Cd<sub>2</sub>MgO<sub>3</sub> (Cmc2<sub>1</sub>)
functional: r²SCAN
density: 5.64 g/cm³
energy above competing phases: 85 meV/atom
cohesive energy: 3.81 eV/atom

In<sub>23</sub>HgBeAg<sub>7</sub>As<sub>16</sub>Se<sub>16</sub> (P1)
functional: HSEsol
density: 5.79 g/cm³
energy above competing phases: 16 meV/atom

Ni<sub>3</sub>CrMoO<sub>12</sub>S (P-1)
functional: r2SCAN+D4
density: 4.45 g/cm³
energy above competing phases: 12 meV/atom

HfSc<sub>3</sub>C<sub>2</sub> (R-3m)
functional: r²SCAN
density: 5.42 g/cm³
energy above competing phases: 7 meV/atom
cohesive energy: 6.26 eV/atom
states at Fermi level: 0.31 per eV per atom

Ni3Ta7O20 (P2/c)
functional: r²SCAN
density: 8.58 g/cm³
energy above competing phases: 100 meV/atom
cohesive energy: 6.86 eV/atom
states at Fermi level: 0.16 per eV per atom

Zn<sub>2</sub>Y<sub>2</sub>S<sub>5</sub> (P-4m2)
functional: r²SCAN
density: 4.09 g/cm³
energy above competing phases: 32 meV/atom
cohesive energy: 4.62 eV/atom

La3Ni2RhZn3 (P-62m)
functional: r²SCAN
density: 7.63 g/cm³
cohesive energy: 3.88 eV/atom
states at Fermi level: 0.644 per eV per atom

In<sub>4</sub>N<sub>3</sub> (P-4m2)
functional: r2SCAN+rVV10
density: 6.98 g/cm³
energy above competing phases: 53 meV/atom
cohesive energy: 3.64 eV/atom
states at Fermi level: 0.08 per eV per atom

Nb<sub>6</sub>La<sub>4</sub>O<sub>19</sub> (I222)
functional: r²SCAN
density: 6.27 g/cm³
cohesive energy: 6.96 eV/atom

KBa<sub>6</sub>Sr<sub>8</sub>GdO<sub>32</sub> (P1)
functional: r²SCAN
density: 5.00 g/cm³
energy above competing phases: 36 meV/atom
cohesive energy: 4.60 eV/atom

Ni<sub>2</sub>BaP<sub>4</sub> (Immm)
functional: r²SCAN
density: 5.12 g/cm³
energy above competing phases: -15 meV/atom
cohesive energy: 4.32 eV/atom
states at Fermi level: 0.27 per eV per atom

ordered Sr<sub>0.2</sub>Ca<sub>0.8</sub>O (I4/m)
functional: r²SCAN
density: 3.76 g/cm³
energy above competing phases: 24 meV/atom
cohesive energy: 5.58 eV/atom